DFT results

formula  symmetry  system  theory  result
PdCa8  Fm-3m  -  r2SCAN, for the best-conducting or the mean polarisation  Epl of the lowest plasmon mode (best-conducting or average polarization) 4.26 eV
Ru3CrB8  Pmm2  spin-orbit: if heavy  r²SCAN  logarithmic average phonon frequency ω_log in r2SCAN, including any spin-orbit correction 33.9 meV; product λ⟨ω²⟩ of EPC constant and mean square phonon frequency in r2SCAN, with any SOC correction 503 meV²
silicon(IV) selenide (SiSe2)  I-42d  -  HSE06 with spin-orbit coupling  offset of the lowest direct bandgap above the fundamental bandgap (HSE06 hybrid functional with spin–orbit interaction) 0.06 eV; SOC-induced band gap narrowing (HSE06) 0.07 eV
AlGa2Li  P4/mmm  (201) slab  r²SCAN  surface energy per unit area 0.76 J/m2
TiScB4  Pmma  -  PBEsol  cell volume per atom 9.1 Å³/atom
Ag3Cs2  P-3m1  (0001) slab  PBEsol  vacuum work function 2.03 eV
Mo3Ir  Pm-3n  (221) surface  PBEsol  vacuum work function 4.43 eV
NbTa2B2  Cmmm  -  r²SCAN  current spin polarization (I_maj − I_min)/(I_maj + I_min) 0.00 %; smallest unscreened plasma frequency for any polarisation direction 3.72 eV; maximum plasma frequency over all directions 5.59 eV; ρλ product 12.9 10⁻¹⁶ Ω m²; ρ0λ along the optimal transport axis 9.3 10⁻¹⁶ Ω m²; resistivity scaling figure of merit ρ0 × λ (worst axis) 22.5 10⁻¹⁶ Ω m²
SnZnTl2Te4  I-42m  -  HSE06  theoretical VBM–CBM gap 0.78 eV
CrHf2Ge2TaN8  P2221  -  r²SCAN  cell volume per atom 11.4 Å³/atom
CrInS3  R-3  -  r²SCAN  D_calc 4.46 g/cc; ΔE vs. competing phases 31 meV/atom; cohesive energy of the solid 3.81 eV atom⁻¹
aluminium monosulfide (AlS)  Pnnm  -  r²SCAN  net spin moment 0.00 Bohr magnetons per atom
SnGa2CdP4  P-42m  -  HSE06  theoretical minimum direct band gap 1.23 eV
SrMgTe2O6  Pnma  -  r²SCAN  D_calc 5.19 g/cc; cohesive energy of the solid 4.51 eV atom⁻¹
Pd3CuZn5  I4mm  -  r²SCAN  ratio of the two largest principal plasma energies (smaller/larger) 1; solar absorptivity of a planar surface 24 %; visible light transmittance of a film 10 nm thick 41 %; Q_LSP (−ε′/ε″) at 633 nm 1.49; reflectivity R(λ = 633 nm) 77 %; ΔR between polarizations at 633 nm 4 points
CaCuPt2O6  Cmmm  -  r2SCAN, Reuss's bound at 300 K  r2SCAN Reuss-averaged bulk modulus at 300 K 189.6 GPa